formula, space group, case, functional, remark, result, measured
3C-carborundum (110) surface, #216, H-terminated 10.8 Å slab, r²SCAN, -, ionization energy 5.30 eV, -
bismuth arsenide (BiAs), #12, "(100) surface plane, film thickness 10.8 Å", GGA-PBEsol, -, D(E) averaged from about 0.2 eV below to about 0.2 eV above EF 0.144 states/eV per atom, -
rock-salt sodium fluoride, -, "Li_Na defect, 1 in every 16 substituted", LAK, doubtful: it includes the strain energy of another functional's geometry, substitution energy -0.15 eV, -
CdHg2S3 (11-20) surface, #156, film thickness 4.2 Å, GGA-PBE, -, CBM depth below vacuum 4.12 eV, -
ordered Mg0.2Zn0.8O, #82, -, GGA-PBEsol, -, c13 126.3 GPa; c33 165.2 GPa; c44 66.04 GPa, -
ordered ZnSe0.5Te0.5, #160, "Sb_Se defect, 1 in every 7 substituted", GGA-PBEsol, -, unit-cell edge length a 4.158 Å; unit-cell parameter c 20.41 Å; mean dopant-site bond length (CN = 4) 2.568 Å; ΔV/V (per-atom volumes) 1.242 %, -
BaPbTi2O6, #107, -, PBEsol+U, doubtful: it includes the strain energy of another functional's geometry, "energy of mixing ΔE_mix (reference states: BaTiO3 and PbTiO3, both in space group P4mm) 20.11 meV per atom", -
PtCuAl4, #123, -, PET-MAD-S 1.6 (machine-learned potential), without LO-TO splitting, highest optical phonon frequency at Γ 320 1/cm, -
Sr2TiGeO6, Fm-3m, -, HSE03, -, calculated largest energy gap near the Fermi level 4.212 eV; calculated HOMO-LUMO gap 4.212 eV, -
Ru2Pt (001) surface, #71, film thickness 12.2 Å, GGA-PBEsol, -, surface formation energy 3.63 J/m², -
LiBi, #123, "Zn_Li defect, with 6.25% zinc", r²SCAN, -, unit-cell edge length a 3.363 Å; unit-cell parameter c 4.183 Å; mean dopant-site bond length (CN = 12) 3.226 Å; ΔV/V (per-atom volumes) 0.042 %, -
ordered GaSb0.25As0.75, #215, -, LDA, doubtful, density 5.527 g/cm^3, -
CsCl-type cobalt monoaluminide, -, -, r²SCAN, -, D(E) averaged from about 0.4 eV below to about 0.4 eV above EF 0.364 states/eV per atom, -
ScTiB4, #71, -, PET-OMat-S (machine-learned potential), -, B0 208 GPa, -
ordered GaSe0.5S0.5, #186, "P_S defect, doped at 1 in 8, biaxially strained by -1.5% in the (0001) plane", PW91, doubtful: it includes the strain energy of another functional's geometry, substitution energy 1.88 eV, -
CoCrS2Br2, -, "neutral Va_Co defect in a sheet, 36-atom host supercell", GGA-PBE, -, D(E) averaged from about 0.4 eV below to about 0.4 eV above EF 0.432 states/eV per atom; degree of spin polarisation around EF 37.18 %; largest atomic spin magnetic moment 2.976 Bohr magnetons, -
ZrSeTe, -, 2D sheet, GGA-PBEsol, -, WF 4.95 eV, -
BC8 germanium, -, -, SCAN, -, D(E) averaged from about 0.4 eV below to about 0.4 eV above EF 0.174 states/eV per atom, -
ordered Ge0.3125Si0.6875, #6, "neutral Va_Ge defect (site 2 of 5), supercell size: 32 atoms, chemical potential limit: Ge-rich", PET-OMAD-S (machine-learned potential), -, E_form 2.69 eV, -
HfTiS2Se2, -, 2D sheet, GGA-PBE, doubtful, WF 5.52 eV, -
cupric telluride (CuTe), -, "Sb_Te defect in a sheet, 1 in every 16 substituted", r²SCAN, -, WF 4.70 eV, -
2H-MoTe2, P63/mmc, "sheet, 4 layers", r2SCAN+rVV10, -, energy of cleavage 0.38 J/m², -
AlN, F-43m, "(110) surface, 14.0 Å film", MEAM (force field), -, surface formation energy 1.80 J/m², -
SnSSe, P1, "Al substituting for Sn (next to 5 S and 1 Se), 1 in 8", SevenNet-0+D3(BJ) (machine-learned potential), -, substitution energy -0.93 eV, -
TiP-type HfAs, #194, -, GGA-PBEsol, -, formation energy per atom -1.06 eV/atom, -
ordered AlAs0.5Sb0.5 (11-20) surface, #160, film thickness 10.6 Å, GGA-PBE, -, calculated Eg^dir 1.076 eV, -
SiGe5, I-4m2, "(100) surface, 4.0 Å film, hydrogen-capped", GGA-PBEsol, -, CBM depth below vacuum 3.04 eV, -
In3GaPSb3, #25, -, GGA-PBEsol, -, formation energy per atom -0.10 eV/atom, -
Ta3Ti, Fm-3m, "(110) surface, 7.0 Å film", GGA-PBE, -, surface formation energy 2.18 J/m², -
AgCu4Al5 (010) surface, #8, film thickness 4.1 Å, GGA-PBEsol, -, WF 4.59 eV, -
wurtzite gallium mononitride, -, biaxially strained by +0.75% in the (0001) plane, HSEsol, -, calculated largest energy gap near the Fermi level 2.811 eV; calculated HOMO-LUMO gap 2.811 eV, "unstrained GaN (hexagonal, P63mc): band gap 3.44 eV (298 K)"
Ga3AlAs2P2 (010) surface, #8, film thickness 5.9 Å, HSE06@PBE, -, CBM depth below vacuum 4.69 eV, -